AuBaMg (space group P-62m) / MACE-MPA-0 (machine-learned potential) (remark: without LO-TO splitting) / ω<sub>max</sub>(Γ) 190 cm⁻¹
Al<sub>2</sub>Ga<sub>3</sub>N<sub>2</sub>P<sub>3</sub> (space group Cm) / BEEF-vdW / theoretical largest eigenvalue gap in the neighborhood of the Fermi level 0.462 eV / theoretical E<sub>LUMO</sub> − E<sub>HOMO</sub> 0.462 eV
C<sub>4</sub>Ti<sub>2</sub>VW, thin film exposing the (11-20) face, t ≈ 8 Å, outermost Ti atoms replaced with Nb / GGA-PBEsol / nearest-neighbor distance averaged over all atoms 2.055 angstrom / vertical distance between the top and bottom atoms 6.314 angstrom / nearest-neighbour separation between a substitutional atom and the host film 2.058 angstrom
Pd<sub>2</sub>Ta (space group Fmmm) / r²SCAN / D(E) averaged from about 0.4 eV below to about 0.4 eV above E<sub>F</sub> 0.469 states/eV per atom / G<sub>VRH</sub> 61.55 GPa / modulus of elasticity (Hill average) 169.2 GPa / Poisson's ratio ν<sub>H</sub> in the Hill approximation 0.375 / polycrystalline longitudinal sound velocity 4.717 km s⁻¹ / transverse sound velocity v<sub>t</sub> of the polycrystalline aggregate 2.111 km s⁻¹
TaRh (space group P4/nmm) / GGA-PBEsol / mean atomic volume 15.8 A^3/atom
CaGa<sub>4</sub>(010) surface (space group C2/m), 12.1 Å thick film / vdW-DF-C09 (remark: doubtful: it includes the strain energy of another functional's geometry) / surface energy 1.10 J/m²
N<sub>4</sub>TaTi<sub>4</sub>(100) surface (space group I4/m), 13.3 Å thick film / WC / D(E) averaged from about 0.2 eV below to about 0.2 eV above E<sub>F</sub> 0.497 states/eV per atom
IMo<sub>3</sub>S<sub>3</sub> (space group R-3), Br<sub>I</sub> defect, sublattice concentration 1/4 / PET-MAD-S 1.6 (machine-learned potential) / substitution energy E<sub>sub</sub> -0.55 eV
Pt4PdS8 (space group R-3m), neutral S vacancy (3-fold site), 26-atom cell, from the pure elements / r²SCAN / E<sub>f</sub> 2.13 eV
O<sub>6</sub>SrTa<sub>3</sub> (space group R3m), neutral V<sub>Sr</sub> defect, supercell size: 50 atoms / HSE / D(E) averaged from about 0.4 eV below to about 0.4 eV above E<sub>F</sub> 0.280 states/eV per atom
YPtPdIn (space group P63mc), Ti substituting for Y, 1 in 8 / r2SCAN+SOC (remark: doubtful: it includes the strain energy of another functional's geometry) / substitution energy E<sub>sub</sub> 1.76 eV
CrNTi (space group P4/nmm) / r²SCAN / theoretical band gap 0.00 eV
GaMgY<sub>3</sub>Zn (space group Cm) / r²SCAN / D(E) averaged from about 0.4 eV below to about 0.4 eV above E<sub>F</sub> 0.651 states/eV per atom / G<sub>VRH</sub> 35.32 GPa / modulus of elasticity (Hill average) 88.39 GPa / mixing energy relative to Y<sub>3</sub>Zn<sub>2</sub>Ga and Y<sub>3</sub>Mg<sub>2</sub>Ga in the P-3m1 structure -12.06 meV atom⁻¹ / Poisson's ratio ν<sub>H</sub> in the Hill approximation 0.251 / polycrystalline longitudinal sound velocity 4.645 km s⁻¹
CaCd<sub>2</sub>Cu<sub>9</sub>(100) surface (space group P4/mbm), 8.3 Å thick film / DFT-LDA / D(E) averaged from about 0.2 eV below to about 0.2 eV above E<sub>F</sub> 0.341 states/eV per atom
ClI<sub>2</sub>Rh (space group C2/m), 2D sheet, 2 layers thick / rVV10 / theoretical band gap 0.84 eV
CsKSiF6 (space group F-43m) / r²SCAN / mean atomic volume 17.7 A^3/atom
Mg<sub>8</sub>SrZn<sub>4</sub> (space group C2/m), neutral Zn<sub>Mg</sub> defect (12-fold site), relative to the pure elements, supercell of 26 atoms / MS-PBEl (remark: doubtful: it includes the strain energy of another functional's geometry) / E<sub>f</sub> -0.15 eV
W (space group Pm-3n) / MS0 / D(E) averaged from about 0.4 eV below to about 0.4 eV above E<sub>F</sub> 0.416 states/eV per atom
IrPt<sub>2</sub>S<sub>6</sub> (space group C2/m), 2D sheet, 1L / DFT-LDA (remark: doubtful: it includes the strain energy of another functional's geometry) / heat of formation -0.40 eV per atom
CaSb (space group P-62m), Si<sub>Sb</sub> defect (site 2 of 2), sublattice concentration 1/18 / HSE (remark: doubtful: the cell isn't fully relaxed) / theoretical E<sub>LUMO</sub> − E<sub>HOMO</sub> 0.000 eV
C<sub>3</sub>NTi<sub>3</sub>V (space group R3m) / r²SCAN / a-axis length 3.013 angstrom / lattice parameter c 29.42 angstrom / theoretical density 5.267 g cm⁻³ / nearest-neighbor distance averaged over all atoms 2.114 angstrom / separation of the closest pair of atoms 2.094 angstrom
GeSi<sub>2</sub> (space group Fmmm), neutral V<sub>Ge</sub> defect (next to 2 Ge and 2 Si), supercell size: 60 atoms / GGA-PBEsol / theoretical E<sub>LUMO</sub> − E<sub>HOMO</sub> 0.000 eV
MgRuAs (space group Pnma), neutral As vacancy, 24-atom cell / r²SCAN / D(E) averaged from about 0.4 eV below to about 0.4 eV above E<sub>F</sub> 0.438 states/eV per atom
AuGaLa<sub>6</sub> (space group C2/m), Zn<sub>Au</sub> defect, sublattice concentration 1/4 / r2SCAN+SOC / substitution energy E<sub>sub</sub> 0.96 eV